DFT results

## FeV4Ti [C2/m, no. 12]
r2SCAN meta-GGA results
mean Bader basin volume V_Bader of Ti: 10.8 Å³
mean Bader basin volume V_Bader of V: 13.5 Å³
mean Bader basin volume V_Bader of Fe: 16.9 Å³

## ReK4O5 [I4, no. 79]
r2SCAN meta-GGA results
net magnetization: 0.1 μ_B/atom

## V3ZnO8 [Iba2, no. 45]
r2SCAN+U results
effective valence band density of states (300 K): 5.7e+20 cm^-3
separation of the two highest valence bands in the VBM spin channel: 0.01 eV
absolute VBM↑–VBM↓ separation: 1.36 eV

## Al4ThC4 [I4/m, no. 87]
r2SCAN meta-GGA results
modulus of the aluminum nuclear quadrupole coupling e²Qq/h: 10.9 MHz
highest pure quadrupole resonance frequency of aluminum: 3.14 MHz
Vzz(C): 0.45 ×10²¹ V/m²
EFG asymmetry parameter η at the C site: 0.14

## Ag2P2O5F2 [C2/c, no. 15]
r2SCAN+rVV10 results
second-order elastic constant C46: -1.4 GPa

## In4NaI5 [I4/m, no. 87]
r2SCAN+rVV10 results
heat of formation: -0.7 eV per atom

## ordered Rb0.5Li0.5NdSe2 [Cmcm, no. 63]
r2SCAN+rVV10 results
heat of formation: -2.0 eV per atom

## Ga2NiO4 [P4122, no. 91]
r2SCAN+U results
separation of the two highest valence bands in the VBM spin channel: 0.00 eV